amorphous indium gallium zinc oxide with an atomic ratio of In:Ga:Zn = 2:2:1, O atom (bonded to 1 In, 1 Ga and 1 Zn; to 1 In and 2 Ga without the defect; 3.69 Å from the defect) at interstitial H (charge +1; as a hydroxyl; nearest metals In at 2.7 Å, Zn at 2.9 Å, In at 3.0 Å, Zn at 3.0 Å and In at 3.0 Å); r2SCAN meta-GGA (remark: such values missed their lab check; a learned potential made the glass; includes a lasting rearrangement of the glass); ¹⁷O QCC (C_Q) 4.84 MHz; electric-field-gradient (EFG) asymmetry η 0.76
a-SiOC (9 at.% C, H-free, Si42C10O64 supercell), reaction Si-O + H2S → Si-SH + H-O of one molecule with one Si-O bond, at one 1.67 Å bond picked for a low transition state and for a low product, with the attacked Si bonded to 4 O, and the leaving O to 2 Si at an angle of 133° to the bond, at the transition state; r²SCAN+rVV10 (remark: the glass is a bond-switching model); Bader effective charge of the Si being attacked 3.13 e; q_Bader(leaving O) -1.50 e; Bader effective charge of the S atom originating from the molecule -0.33 e; q_Bader(transferred H) 0.40 e
ZrHfO4 (space group Pc, no. 7), C replacing O (C_O), on the O site with 1 Hf + 2 Zr neighbours at a mean 2.11 Å, net spin 1 μB at charge +1 and 0 μB at charge 0, in a metastable form at charge +1; DD-r²SCAN (remark: one charge is never the lowest (negative U); such values missed their lab check); vertical optical emission energy, conduction band to defect, charge +1 before capture 1.82 eV; vertical excitation energy from the defect level to the CBM, initial charge state 0 4.04 eV
clean GaN(10-10) surface after uptake of 2.0 H atoms/nm², 0.99 nm² cell; r²SCAN+rVV10; vacuum-level shift ΔE_vac from the unmodified surface, with the slab-interior potential as reference -0.04 eV
SiHCl3* on Mo3Si(110) (Si-terminated) with 8.9 Cl per nm² pre-adsorbed, 1.35 nm² cell; optB88-vdW//rev-vdW-DF2 (remark: the same calculation in rev-vdW-DF2 missed its lab check on clean surfaces; it binds differently on the clean surface); ΔE_ads relative to the clean surface (positive = weaker adsorption) 0.18 eV
near-interface Ga vacancy, Si3N4 on the polar faces of Al0.25Ga0.75N, 3.9 Å into the Al0.25Ga0.75N from interface 2, the N face, (000-1), of Al0.25Ga0.75N against Si3N4, at a site bonded to 4 N, Fermi level at the VBM of Al0.25Ga0.75N, against α-Ga; r2SCAN meta-GGA (remark: one site in one model; the defect moves or rebonds away from this site; not checked against measurements); E^f (q = +3) 6.25 eV; E^f (q = +2) 6.85 eV; E^f (q = -2) 9.89 eV
a-InGaO (In:Ga = 1:5), Ga atom (bonded to 5 O at 1.84 to 2.28 Å), defect-free, quenched sample 7; r2SCAN meta-GGA (remark: such values missed their lab check; a learned potential made the glass); C_Q(⁷¹Ga) -25.5 MHz; electric-field-gradient (EFG) asymmetry η 0.45
the reaction Cu(hfac)(cod)* → Cu(cod)* + hfac* on Al-terminated θ-CuAl2(001) precovered with 3.8 C2H5 per nm², 1.83 nm² cell, cod: 1,5-cyclooctadiene, hfac: hexafluoroacetylacetonate; r²SCAN+rVV10//rev-vdW-DF2 (remark: the same calculation in rev-vdW-DF2 missed its lab check on clean surfaces' barriers; the layer rearranges into a higher form than its reference, and a lower one may exist); Ea,app (from the gas-phase reactant) -2.73 eV
reconstructed m-HfO2(001) (initially bare) with 0.9 per nm² of O→2 Br substitutions, recoil ejection of HfBr from the surface, kick along the outward normal to the group HfBr as a whole with ligands that it shared with its neighbours, which has 5 Hf-O and 2 Br-Hf bonds to the surface and whose Hf lies 1.92 Å below the highest atom, 1.06 nm² cell at 0 K; r²SCAN molecular dynamics (remark: not checked against measurements; it probably comes clear as an ion, and the cost of making it neutral is counted; may be off, as the trajectory didn't conserve energy well; it passes close to another atom; a weaker kick sends it skimming sideways, and might free it in the end; the threshold for a recoil of one of its atoms alone could be quite different); recoil ejection threshold for Hf leaving as HfBrO2 20.5 eV
atomic Ir adsorbed on Si-terminated IrSi(011) (axes b < a < c) precovered with 10.2 P per nm², 1.57 nm² cell; optB88-vdW//rev-vdW-DF2 (remark: the same calculation in rev-vdW-DF2 missed its lab check on clean surfaces; the surface itself rearranges; the layer rearranges into a higher form than its reference, and a lower one may exist; an adsorbed state may be short-lived); formation energy against Ir(s) 0.38 eV; ΔE_ads relative to the clean surface (positive = weaker adsorption) -0.72 eV
2H-MoS2, Ti replacing Mo (Ti_Mo), net spin 1 μB at charge -1 and 0 μB at charge -2; HSE06 hybrid DFT (remark: an unsure charge correction); mass-weighted displacement ΔQ between charge states -1 and -2 0.47 amu^½ Å; largest atomic displacement between the -1 and -2 charge states 0.02 Å
h-BN, B–N defect pair (B_N–N_B), at the measured lattice, charge 0, atom: B with 2 N at 1.41 to 1.45 Å and 1 B at 1.67 Å, 1.6 Å from the defect; PBEsol ΔSCF on r²SCAN geometries (remark: such values missed their lab check, which had only other elements); B 1s core-level shift relative to the perfect crystal -1.27 eV